Simulation summary

Calculations on Pt$_\text{Si}$–F$_\text{i}$ in diamond cubic Si (lowest-energy structure taken separately for each charge) with r2SCAN yield a charge-state transition level (0/+1) referenced to the VBM of 0.45 eV, a rate of change with pressure of E$_{T}$ − E$_{V}$ for the (+1/0) level of 25 meV/GPa and a pressure coefficient of the (+1/0) transition level relative to the conduction band, as depth below the CBM of -43 meV/GPa.
Calculations on Fe$_\text{Al}$ in rhombohedral perovskite LaAlO$_{3}$ with r²SCAN with HSE06 band edges (remark: such peaks were too low in GaN; this method missed its lab check on levels) yield a PL peak position for radiative hole capture by the -1 charge state of 2.95 eV.
Calculations on Sc$_\text{Zr}$–H$_\text{i}$ in monoclinic ZrO$_{2}$ (#14) (charge +1, spin 1/2, about C1 symmetry, nucleus: Zr with 7 O at 2.02 to 2.29 Å, 2.18 Å from the atom with the most spin) with PBEsol on HSE06 geometries (remark: a lower, rearranged state exists; the isotropic part lacks core polarization) yield a ⁹¹Zr anisotropic hyperfine coupling constant b (A∥ = a + 2b) of 0.28 MHz.
Calculations on Ga-site As at a perfect 60° dislocation with Ga core in GaP (#216) (Burgers vector 1/2⟨110⟩, line along ⟨110⟩, glide plane (111), core structure: glide set, with a 5/7 ring and a single period, one defect per 15.4 Å of line) with HSE06 on r²SCAN geometries (remark: not checked against measurements) yield a lowest-formation-energy charge state in the dislocation core, E$_{F}$ at midgap of 0.00 e, a ground-state charge of the defect in bulk material away from the dislocation, E$_{F}$ at the middle of the band gap of 1 e, a +2/+1 charge-state transition energy in the bulk crystal, away from the dislocation, referenced to the bulk valence band edge of 0.80 eV, a +1/0 charge-state transition energy in the bulk crystal, away from the dislocation, referenced to the bulk valence band edge of 1.19 eV and a 0/-1 charge-state transition energy in the bulk crystal, away from the dislocation, referenced to the bulk valence band edge of 2.19 eV.
Calculations on K$_\text{Y}$ in YAG (Y$_{3}$Al$_{5}$O$_{12}$) (#230) (dopant-favourable growth limit, (Δμ_K, Δμ_Y) = (-2.39, -8.37) eV with respect to the elements) with r²SCAN with HSE06 band edges (remark: not checked against measurements) yield a formation energy at the VBM for charge state -2 of 7.75 eV and a formation energy for E$_{F}$ in the middle of the band gap of 1.50 eV.
With r²SCAN+rVV10, we obtain for the reaction O-H* + As(NMe2)3 → O-As(NMe2)2* + HNMe2 (first ligand exchange) on hydroxylated α-Al2O3(0001), with 15.3 bridging OH per nm² (1.37 nm² cell) a slab HOMO energy vs. vacuum before reaction of -5.57 eV, a vacuum-aligned lowest empty level of the slab before the surface reaction of -0.60 eV and a change in outward dipole moment per cell from the initial surface to the transition state of 0.60 e Å.
With r²SCAN on r²SCAN+rVV10 geometries, we obtain for the reaction B-N + HBr → B-Br + H-N of one molecule with one B-N bond in amorphous sp²-BN (for cleavage of one 1.44 Å bond selected for a low transition-state energy, where the attacked B has 3 N neighbors and the departing N has 3 B neighbors, with angles of 106° and 112° to the bond at that N) (remark: the same calculation in r2SCAN+rVV10 missed its lab check on reaction energies; the glass is a bond-switching model; the molecule falls apart with no barrier; the attacked bond doesn't fully break) an energy of reaction from the separated gas molecule and glass, negative when energetically favored of -0.82 eV.
With r²SCAN+rVV10//rev-vdW-DF2, we obtain for CH$_{3}$O adsorbed on Ru(10$\bar{1}$5) precovered with 2.4 Me-amd per nm² (1.69 nm² cell, Me-amd: N,N'-dimethylacetamidinate) (remark: the same calculation in rev-vdW-DF2 missed its lab check on clean surfaces) a ΔE$_{form}$ with CH$_{4}$, H$_{2}$O and H$_{2}$ gases as the energy reference of 0.42 eV.
Calculations on Sr on Ga's site in beta-Ga2O3 (C2/m) (on the Ga site with 6 O neighbours at a mean 2.00 Å, net spin 1 μB at charge 0 and 0 μB at charge -1) with HSE06 (remark: the same atoms are lower as another defect; the carrier changes its orbital on the way; the host also self-traps holes; from an extrapolated curve; such barriers missed their lab check, and real ones can be far lower) yield a classical thermal barrier for hole capture from the 1D configuration-coordinate model, starting charge state -1 of 0.00 eV.
With PBEsol, we obtain for diffusion of the interstitial N along the coincidence interface of tetragonal MoSi2(110) with β-Si3N4(0001) (3:1 lattice match, 29.9° rotation, strains of 3.1% and 2.8% in Si$_{3}$N$_{4}$) (remark: the same calculation in r2SCAN missed its lab check; an idealized interface) a migration barrier along [$\bar{1}$11] of 2.25 eV, a migration energy barrier for the in-plane direction perpendicular to [$\bar{1}$11] of 2.25 eV, an excess migration barrier over bulk for the easiest direction of 1.31 eV and a migration barrier in the easiest direction minus the bulk's, plus the segregation energy of -2.61 eV.
Calculations on an O atom (bonded to 3 In and 2 Zn; to 3 In and 1 Zn without the defect; 3.08 Å from the defect) at interstitial H (charge -1; as a hydroxyl; nearest metals In at 2.6 Å, Zn at 2.7 Å, In at 2.7 Å, Zn at 2.9 Å and Zn at 2.9 Å) in amorphous indium zinc oxide with an atomic In:Zn ratio of 1:3 with LAK on r²SCAN geometries (remark: such values missed their lab check; a learned potential made the glass; it may ionize in a larger cell; metals trap two of the electrons, and in HSE06 such forms are almost never as stable as charge +1; includes a lasting rearrangement of the glass; the sign means little, as η is near 1) yield a ¹⁷O QCC (C_Q) of -1.28 MHz.
With r2SCAN, we obtain for polar orthorhombic (Pca21) HfO2 with Ba on 3.12% of the cation sites and Ta on 6.25% of the cation sites (stress-free, one quasi-random Hf29Ta2BaO64 cell, single domain, axis 1 the long one and 3 along the polarization as counted from fluorite) (remark: not checked against measurements) a second-order elastic constant C44 of 91 GPa, a second-order elastic constant C55 of 86 GPa and a second-order elastic constant C66 of 126 GPa.
Calculations on Ag$_\text{Ta}$ in TaN (#189) (most stable of the symmetry-inequivalent sites, chemical-potential limits from the pure elements or the onset of spontaneous vacancies, other compounds neglected) with r2SCAN (remark: not checked against measurements; may not be converged with the cell's size) yield a defect formation energy of dissolved Ag, Ta-rich chemical potentials, bulk Ag reference of 4.73 eV and a defect formation energy of dissolved Ag, N-rich chemical potentials, bulk Ag reference of 2.04 eV.
With TASK, we obtain for Ti-on-Ga substitutional defect near the amorphous HfO$_{2}$/amorphous InGa$_{3}$Zn$_{2}$O$_{8}$ heterointerface (distance to interface 2 = 0.5 Å, in a-InGa$_{3}$Zn$_{2}$O$_{8}$, O coordination number 4) (remark: one site in one model; shallow levels aren't counted; includes a wider rearrangement of the stack) a charge state stable throughout the band gap of amorphous InGa$_{3}$Zn$_{2}$O$_{8}$ of 1 e.
With r²SCAN+rVV10, we obtain for the etch step (*Ge)(*Si)GeF2 + HF(g) + H2O(g) → (*Ge)GeF3 + *SiH + H2O(g) (HF breaking the Ge-Si back bond, with H2O as the proton's relay; once the site has reacted with 1 HF) on hydrogen-passivated Si$_{0.5}$Ge$_{0.5}$(100)-2×1 surface with a single H bonded to every dimer atom (at the Ge that loses its 2.39 Å bond, starting from F at 1.75 and 1.77 Å, Si at 2.39 Å and Ge at 2.43 Å, 1.22 nm² surface cell) (remark: not checked against measurements; one random arrangement of the alloy) a simultaneous adsorption energy of both reactant molecules (below zero when bound) of -1.07 eV, an energy of the separated products relative to the separated reactants of -0.30 eV, a reaction energy from separated reactants to adsorbed products of -0.56 eV and a desorption energy of the gas-phase product of 0.26 eV.
With optB86b-vdW on r²SCAN geometries, we obtain for Ru$_\text{Si}$ in Ni$_{3}$Si (#221) (remark: not checked against measurements) a Ru impurity formation energy, referenced to bulk Ru and bulk Si of 3.13 eV.
With r2SCAN, we obtain for an O atom (bonded to 2 In and 1 Ga; 3.47 Å from the defect) at interstitial H (charge +1; as a hydroxyl; nearest metals Ga at 2.5 Å, Ga at 2.5 Å, Zn at 2.9 Å, In at 3.0 Å and In at 3.9 Å) in In-Ga-Zn oxide (amorphous, 1:2:1 metal atomic ratio) (remark: not checked against measurements; a learned potential made the glass; without the cell's charged background, about 0.2 eV higher per unit of positive charge; with the core hole its sign may differ) a ΔE$_{B}$(O 1s, initial state) with respect to the pristine-film O average of -0.05 eV and a defect-induced initial-state shift in the O 1s binding energy of the same atom of -0.03 eV.
Calculations on Cl trapped at a vacancy of W in WC (P-6m2) (Cl next to 5 W and 5 C, host C displaced off the lattice sites, including the vacancy's formation, Cl taken from Cl2 gas, removed W referred to the pure element) with r²SCAN+rVV10 on rescaled r²SCAN geometries (remark: not checked against measurements) yield a solution energy E$_{sol}$ excluding zero-point energy of 8.31 eV and an E$_{sol}$ incl. r2SCAN ZPE of 8.36 eV.
With HSE06-D3(BJ)//r²SCAN+rVV10, we obtain for the etch step *Ga + *NH2 + HCl(g) + H2O(g) → *Ga-Cl + H2O(g) + NH3(g) (HCl turning NH2 into NH3, with H2O as the proton's relay) on GaN(10-10), with one NH2 on each top Ga and one H on each top N (0.99 nm² cell) (remark: not checked against measurements) a simultaneous adsorption energy of both reactant molecules (below zero when bound) of -1.06 eV, an energy of the separated products relative to the separated reactants of -1.10 eV, a ΔE on going from isolated reactants to isolated products at the preferred site among those tested of -1.20 eV, a reaction energy from separated reactants to adsorbed products of -2.05 eV and an energy change on desorption of both gaseous product molecules of 0.95 eV.
With r²SCAN+rVV10, we obtain for wurtzite ZnS with Cd on 33.3% of the cation sites (stress-free, one quasi-random Zn32Cd16S48 cell) an effective coordination number of Zn of 4.0, a d$_{mean}$(Zn), bond length of 2.339 angstrom, an effective coordination number of Cd of 4.0, a d$_{mean}$(Cd), bond length of 2.512 angstrom, an effective coordination number of S of 3.9 and a d$_{mean}$(S), bond length of 2.382 angstrom.
Calculations on the recoil ejection of O from the surface of fluorinated bixbyite Y2O3(111), with 9.3 F per nm² (O bonded to 3 Y atoms of the slab and 0.35 Å lower than the highest atom, initial velocity along the outward normal, 1.94 nm² supercell, T = 0 K) with r²SCAN molecular dynamics (remark: not checked against measurements) yield an estimated outward kinetic energy of the ejected O atom after a recoil of 10.97 eV of 0.46 eV and an estimated outward kinetic energy of the ejected O atom after a recoil of 14.18 eV of 3.79 eV.
With binary-encounter-Bethe (BEB) theory on Hartree-Fock orbitals with an ωB97M-V threshold, we obtain for gaseous RhI3 (name: rhodium triiodide) (remark: not checked against measurements; a ground state's spin is unsure) an electron collisional ionisation rate coefficient in a Maxwellian plasma with kT_e = 2 eV of 1.3e-15 m³/s and an electron collisional ionisation rate coefficient in a Maxwellian plasma with kT_e = 3 eV of 8.4e-15 m³/s.
Calculations on the dissociation of BH$_{2}$N(C(CH$_{3}$)(NCH(CH$_{3}$)$_{2}$))(CH(CH$_{3}$)$_{2}$)* into iPr-amd* and BH$_{2}$* on the Co(0001) surface (iPr-amd: N,N'-diisopropylacetamidinate) with r²SCAN+rVV10//rev-vdW-DF2 (remark: the same calculation in rev-vdW-DF2 missed its lab check; a lower, chelated state may have been missed) yield a reaction barrier measured from the adsorbed reactant of 1.08 eV.
Calculations on ZnSe (F-43m) with Cu on 6.25% of the Zn sites (1.4×10²¹ cm⁻³) (periodic array of neutral dopants, at the undoped r2SCAN lattice, no spin-orbit coupling) with r2SCAN (remark: not checked against measurements; one dopant per cell can't show mixed charge states) yield a ratio of free-hole concentration to dopant concentration of 1.